Calculated properties

compound & space group & functional & remark & result \\
\hline
NbO4Sc & No. 12 & r2SCAN meta-GGA & - & bulk modulus 166 GPa \\
CoNi2OsPt3Rh2 & No. 107 & r2SCAN meta-GGA & - & shear modulus 128 GPa; Young's modulus 330 GPa \\
N11Nd3Si6 & No. 14 & HSE06 hybrid DFT & 4f levels left out & calculated least direct gap 3.67 eV \\
Bi3Na2O13ReSr & No. 147 & vdW-DF-cx & - & density 6.18 g/cm³; energy above competing phases 29 meV/atom \\